A Mn-for-Si substitution (Mn_Si) in 4H-SiC (P63mc) (4H, Si(k) site, charge state +1, 2 unpaired electrons, free-carrier scattering neglected, defect concentration 1 × 10²⁰ cm⁻³, directionally averaged) was studied in r2SCAN + T-matrix and Boltzmann transport (remark: this method missed its lab check on dopants that give free carriers; the defect's scattering is probably a little low; leaves out scattering by the defect's spin or reorientation), where its lattice thermal conductivity at 300 K (with only the defect's force-constant change) equals 321 W/(m K). Cr on Si's site in beta-Si3N4 (P63/m) (neutral, 2 unpaired electrons, 1e20 defects/cm³) was studied in HSE06 (partly with r2SCAN force constants) + T-matrix and Boltzmann transport (remark: the same calculation in r2SCAN missed its lab check; leaves out scattering by the defect's spin or reorientation; this method makes the pure crystal's conductivity far too high), where its lattice thermal conductivity at 300 K (perpendicular to c) equals 84.2 W/(m K) and its lattice thermal conductivity at 300 K (along c) equals 156 W/(m K).